- wurtzite Al0.75Sc0.25N with Si on 2.08% of the cation sites and C on 2.08% of the anion sites, fully relaxed, one Al35Sc12SiCN47 SQS, lowest unconstrained polarization switching pathway found for 48 f.u.: HSE06 on r2SCAN+rVV10 geometries calculated bandgap energy (at the transition state) 3.90 eV
- antipolar orthorhombic (Pbca) ZrO2 with Pr on 12.5% of the cation sites and compensating vacancies on 3.12% of the O sites, stress-free, one quasi-random Zr28Pr4O62 cell: HSE06 on r2SCAN+rVV10 geometries (remark: not checked against measurements; 4f levels left out) calculated bandgap energy (counting any defect levels) 5.19 eV
- vacancy-compensated La-doped ZrO2 in the antipolar Pbca structure, 6.25% La on cation sites, 1.56% V_O on O sites, epitaxial constraint: polar phase (001), biaxial strain 0%, orientation of lowest energy for this phase, 1 SQS, Zr30La2O63: HSE06 on r2SCAN+rVV10 geometries (remark: not checked against measurements) calculated bandgap energy (counting any defect levels) 5.01 eV
- polar orthorhombic (Pca21) Hf0.5Zr0.5O2 with Ba on 6.25% of the cation sites and Nb on 12.5% of the cation sites, mechanically free, single SQS configuration Hf13Zr13Nb4Ba2O64, uniform polarization flip, spacer layers turn polar and polar layers turn into spacers: HSE06 on r2SCAN+rVV10 geometries (remark: another path to the same state is lower) calculated bandgap energy (at the transition state) 4.18 eV
- ZrS2 under HfSSe (S-Hf-Se from the bottom), AbC AcB-stacked bilayer, registry given bottom first, anions in caps, strained to a shared lattice constant a: rev-vdW-DF2 (remark: not checked against measurements) calculated bandgap energy 0.46 eV
- tetragonal (P42/nmc) Hf0.75Zr0.25O2 with Ca on 6.25% of the cation sites and compensating vacancies on 3.12% of the O sites, stress-free, one quasi-random Hf23Zr7Ca2O62 cell: PBEsol (remark: not checked against measurements; the tetragonal cell is distorted, and is tetragonal only on average) calculated bandgap energy (counting any defect levels) 4.01 eV
- non-polar orthorhombic (Pbcn) HfO2 with Ca on 3.12% of the cation sites and Nb on 6.25% of the cation sites, stress-free, one quasi-random Hf29Nb2CaO64 cell: r2SCAN+rVV10 (remark: not checked against measurements) calculated bandgap energy (counting any defect levels) 4.05 eV
- tetragonal (P42/nmc) Hf0.5Zr0.5O2 with Sr on 3.12% of the cation sites, compensating vacancies on 1.56% of the O sites and uncompensated vacancies on 3.12% of the O sites, stress-free, one quasi-random Zr16Hf15SrO61 cell: HSE06 (remark: not checked against measurements; the tetragonal cell is distorted, and is tetragonal only on average) calculated bandgap energy (counting any defect levels) 2.22 eV
- monoclinic (P21/c) Hf0.5Zr0.5O2 with Al on 6.25% of the cation sites and P on 6.25% of the cation sites, stress-free, one quasi-random Hf14Zr14Al2P2O64 cell: r2SCAN+rVV10 (remark: not checked against measurements; a more distorted form of the stress-free monoclinic phase is lower) calculated bandgap energy (counting any defect levels) 4.26 eV
- tetragonal P42/nmc Hf0.5Zr0.5O2 with Y substituting 6.25% of the cation sites and Cl substituting 3.12% of the anion sites, fully relaxed, single Hf15Zr15Y2O62Cl2 SQS: PBEsol (remark: not checked against measurements; the tetragonal cell is distorted, and is tetragonal only on average) calculated bandgap energy (counting any defect levels) 3.73 eV
- polar orthorhombic (Pca21) Hf0.5Zr0.5O2 with La on 3.12% of the cation sites and H on 1.56% of the anion sites, stress-free, one quasi-random Zr16Hf15LaO63H cell, uniform polarization reversal with the polar and spacer layers swapping roles: HSE06 on r2SCAN+rVV10 geometries (remark: another path to the same state is lower) calculated bandgap energy (at the transition state) 5.94 eV
- Ce:ZrO2 in the antipolar Pbca phase, 12.5 cation% Ce, epitaxial constraint: polar phase (111), biaxial strain -2%, orientation of lowest energy for this phase, 1 SQS, Zr28Ce4O64: r2SCAN+rVV10 (remark: not checked against measurements) calculated bandgap energy (counting any defect levels) 2.48 eV